DFT results

| crystal | symmetry | system | theory | remark | result | observed |
|---|---|---|---|---|---|---|
| PdPt$_{17}$S$_{36}$ | No. 10 | - | r2SCAN+rVV10 | - | elastic shear modulus 35 GPa; modulus of elasticity 85 GPa | - |
| Ni4VW3O16 | P2 | - | r²SCAN | - | compression modulus 180 GPa | - |
| AlO$_4$RbTi | No. 33 | - | r²SCAN | - | E$_f$ -3.05 eV atom⁻¹ | - |
| Ac$_2$N$_6$ThV$_2$ | No. 139 | - | r²SCAN | the magnetic order is undecided | net spin moment 0.00 μ_B/atom | - |
| BiGeISe$_2$ | No. 160 | - | r2SCAN+D4 | - | net spin moment 0.00 μ_B/atom | - |
| Se$_2$Sn | No. 227 | - | the study of doping limits (r2SCAN+rVV10, against HSE06's band edges) | - | VBM-referenced Fermi energy at the hole-doping limit 0.40 eV; upper limit of the Fermi level under n-type doping, measured down from the CBM -1.33 eV | - |
| GaIrTm | No. 62 | (100) surface plane | r²SCAN | - | adsorption energy of intact CH$_4$ (r²SCAN) -0.21 eV | - |
| samarium nickel silicide SmNi₄Si | Cmmm, orthorhombic | C interstitial | r²SCAN | 4f moments left out | binding energy for single-C insertion -1.38 eV; relaxation volume Ω$_{rel}$ of an interstitial carbon atom 12.2 Å^3; change in total magnetization of the cell upon insertion of one C atom 0.00 μ_B | - |
| Ga3SbS6 | R3 | - | r2SCAN+rVV10 | - | E$_f$ -0.60 eV atom⁻¹ | - |
| AuBiO$_2$ | No. 15 | (010) surface plane | r²SCAN | - | surface formation energy 0.07 J/m^2 | - |
| B$_2$Ca$_3$N$_4$ | No. 221 | - | r²SCAN | - | E$_f$ -1.33 eV atom⁻¹ | B2Ca3N4 (phase not stated): formation enthalpy = -1062.1 kJ/mol (298 K, oxide melt solution calorimetry) |
| CaInNi$_4$ | No. 216 | - | r²SCAN | the magnetic order is undecided | largest atomic magnetic moment 0.20 μ_B; J$_s$ 0.09 T; magnitude of the spin polarization at the Fermi level 17 %; min(E$_{non}$-FM) − E$_{FM}$ 1 meV per magnetic atom | - |